First-principles data

F–Si(100)(2×1) with one Si–F bond per dimer atom, O atom (bonded to C and Al, and to Si of the surface) of intact adsorbed AlMe2(OiPr), coverage 0.85 per nm²; HSE06 ΔSCF on r²SCAN+rVV10 geometries (remark: not checked against measurements; at best metastable, as a reacted form is lower); O 1s core-level shift with respect to O bound to C and Al in gaseous dimethylaluminum isopropoxide: 2.18 eV
OsAl [Pm-3m], V on Al's site; r2SCAN; V Bader charge: 1.32 e; magnetic moment on the V atom: 0 μB; relaxation volume: 0.1 Å^3; closest V-Os contact: 2.59 Å; closest V-Al contact: 3.00 Å
amorphous Al<sub>2</sub>O<sub>3</sub> film on amorphous SiO<sub>2</sub>, O atom (bonded to 3 Si at 1.76 to 1.78 Å; 4.3 Å from the defect's centre; 3.0 Å into the amorphous SiO2 from the interface) at an O vacancy (charge +2; 4.8 Å into the amorphous SiO2 from the interface) in a stack; HSE06 ΔSCF (remark: atoms' shifts narrowly missed their lab check; one small model of the interface; atoms move off their sites; includes this model's interface dipole); O 1s BE shift (reference: mean peak position inside the amorphous Al<sub>2</sub>O<sub>3</sub>, defect absent): 3.43 eV
monoclinic HfO2 [P21/c], S on O's site next to W on Hf's site, charge -1, spin 3/2, on the O site with 3 Hf at a mean 2.08 Å, about C1 symmetry, nucleus: Hf with 7 O at 1.99 to 2.28 Å, 3.84 Å from the atom with the most spin; r²SCAN on HSE06 geometries; local spin population from Voronoi analysis: 0.034 electrons
amorphous Ga-Zn mixed oxide with a molar Ga-to-Zn ratio of 2:1, O atom (bonded to 3 Ga; 2.79 Å from the defect) at an O vacancy (charge +2; the missing O was bonded to 2 Ga and 1 Zn; nearest metals Ga at 1.9 Å, Ga at 2.2 Å, Zn at 2.5 Å, Ga at 3.4 Å and Ga at 3.5 Å); r2SCAN (remark: such values missed their lab check; a learned potential made the glass); nuclear quadrupole coupling constant C_Q of ¹⁷O: 4.25 MHz; asymmetry parameter η of the electric field gradient tensor: 0.32
Hf<sub>0.5</sub>Zr<sub>0.5</sub>O<sub>2</sub> (polar orthorhombic, No. 29) doped with Al on 6.25% of cation sites and F on 3.12% of anion sites, stress-free, one quasi-random Hf15Zr15Al2O62F2 cell, uniform polarization reversal with the polar and spacer layers swapping roles; r²SCAN+rVV10 (remark: not checked against measurements); relative energy of the reversed state (initial state = 0, dopants not redistributed): 26.7 meV per formula unit; spontaneous polarisation along c, taken as half the switched charge: 44.5 μC cm⁻²
one Nb atom in Ir(100) (substitutional site, top surface layer); rev-vdW-DF2 (remark: the real surface reconstructs, unlike this one); vertical offset of Nb above the highest atoms of the clean substrate: 0.14 Å; deviation of the niobium atom from the regular lattice position: 0.14 Å; nearest-neighbor Nb–Ir distance: 2.71 Å; q<sub>Bader</sub>(Nb): 1.33 e; largest host-lattice atomic displacement u<sub>max</sub>: 0.06 Å
amorphous In-Ga mixed oxide with a molar In-to-Ga ratio of 1:2, Ga atom (bonded to 4 O; 3.17 Å from the defect) at an O vacancy holding two H (charge 0; as two H on metals; the missing O was bonded to 2 Ga; nearest metals Ga at 1.7 Å, Ga at 1.9 Å, Ga at 2.6 Å, In at 3.4 Å and In at 3.5 Å); r2SCAN (remark: not checked against measurements; a learned potential made the glass; includes a lasting rearrangement of the glass; with the core hole its sign may differ); initial-state Ga 1s core-level shift (CLS) from the mean Ga binding energy in the defect-free film: -0.21 eV; Ga 1s binding energy shift in the initial-state approximation, relative to the same atom without the defect: -0.34 eV
zinc-blende GaP [F-43m], Cd on Ga's site next to interstitial H, charge -1, spin 1/2, about C3v symmetry, nucleus: Ga with 4 P at 2.33 to 2.37 Å, 7.75 Å from the atom with the most spin, mean of 3 alike; HSE06 (remark: this charge is never the stable one; the isotropic part lacks core polarization); A<sub>iso</sub>(⁶⁹Ga): 45.2 MHz; dipolar hyperfine coupling T(⁶⁹Ga) (A∥ = A<sub>iso</sub> + 2T): 1.69 MHz
amorphous In-Zn mixed oxide with a molar In-to-Zn ratio of 1:2, O atom (bonded to 3 In and 1 Zn; to 2 In and 2 Zn without the defect; 3.05 Å from the defect) at an O vacancy holding one H (charge -1; as H on metal; the missing O was bonded to 4 Zn; nearest metals Zn at 1.6 Å, Zn at 1.6 Å, Zn at 1.8 Å, Zn at 2.1 Å and Zn at 3.3 Å); HSE06 on r²SCAN geometries (remark: such values missed their lab check; a learned potential made the glass; it may ionize in a larger cell; metals trap two of the electrons, and in HSE06 such forms are almost never as stable as charge +1; the sign means little, as η is near 1); nuclear quadrupole coupling constant C_Q of ¹⁷O: -1.14 MHz
adsorbate-free Rh(111) surface, ordered monolayer of the amine C18H39N (R-NH2 → RNH2*, R = octadecyl), 4.6 molecules per nm², 2 per cell; rev-vdW-DF2 (remark: this kind of calculation missed its lab check); film thickness from the topmost atom of the uncoated substrate to the topmost atom of the monolayer, ignoring hydrogen: 20.5 Å
regular N site near the Si<sub>4</sub>O<sub>5</sub>N<sub>2</sub>/Si(001) interface, 0.1 Å into the amorphous Si4O5N2 from interface 2, total charge +1, reaction: H in a bond of the channel → H on the interface's N; HSE06 + transition-state theory with a kT/h prefactor (remark: one path at one site in one model; not checked against measurements); log10(k<sub>rev</sub>/s⁻¹) with zero-point energy correction at 125 °C: -9.8; log10(k<sub>rev</sub>/s⁻¹) with zero-point energy correction at 400 °C: -0.3
β-Si<sub>3</sub>N<sub>4</sub>(0001) functionalized with 6.0 NH<sub>2</sub> and 6.0 NH per square nanometer, reaction Al-N-H* + TaCl5 → Al-N-TaCl4* + HCl (next cycle's ligand exchange; following N-H* + AlMe3 → N-AlMe2* + CH4 and then N-AlMe2* + NH3 → N-AlMe(NH2)* + CH4 and then N-AlMe(NH2)* + NH3 → N-Al(NH2)2* + CH4; the grafted Al is bonded to one N and two NH2 of the surface), 1.50 nm² cell; HSE06-D3(BJ)//r²SCAN+rVV10 (remark: not checked against measurements; includes a rearrangement of the surface; other bonds change too); energy change on reactant adsorption (adsorbed minus separated): -2.75 eV
H<sub>2</sub>O<sub>2</sub>/HCl-mediated oxidation of the Ge-Ge bond of Ge(OH)<sub>3</sub>-GeH<sub>3</sub> (cluster model for Ge) in water, 3 further explicit waters, etchant at 1 mol/L, its parts already together, multistep oxidation; ωB97M-V/SMD//B3LYP-D4 (remark: this method missed its lab check; a lower path may exist; ωB97M-V's barriers for Ge and SiGe are far above those from measured etch rates); gas-phase electronic contribution to ΔG‡ at 25 °C: 20.7 kJ mol⁻¹; continuum solvation contribution to ΔG‡ at 25 °C: 32.3 kJ mol⁻¹; ΔZPE‡ at 25 °C: 4.2 kJ mol⁻¹; ΔH<sub>therm</sub> contribution to ΔG‡(25 °C): 2.1 kJ mol⁻¹; ΔG‡ − ΔH‡ at 25 °C (entropic term, −TΔS‡): 51.1 kJ mol⁻¹
amorphous indium gallium zinc oxide with an atomic ratio of In:Ga:Zn = 2:1:2, nearest metal to an H on metal at an O vacancy holding one H (charge -1; with two electrons trapped on metals); HSE06 ΔSCF on r²SCAN geometries (remark: not checked against measurements; a learned potential made the glass; without the cell's charged background, about 0.2 eV higher per unit of positive charge; some sites may ionize in a larger cell; most sites are probably less stable than at charge +1); average Zn 2p chemical shift at 7 zinc sites from the mean zinc binding energy in the defect-free film: 0.19 eV; Zn 2p CLS (min. of 7 Zn sites, site BE minus average Zn BE in the defect-free film): -0.03 eV; ΔBE(Zn 2p) relative to the Zn mean in the defect-free film (max of 7 Zn sites): 0.54 eV
Cl on O's site in amorphous InGaZnO4 of low density (5.24 g/cm³), at an O site originally bonded to Zn at 2.02 Å, Zn at 2.04 Å, In at 2.22 Å, In at 2.23 Å; HSE06 (remark: a learned potential made the glass; not checked against measurements; one site in one model); Fermi level, counted upwards from the conduction band minimum, at which the ion takes two electrons and parts into a neutral O vacancy and a distant ion (charge +1): 0.61 eV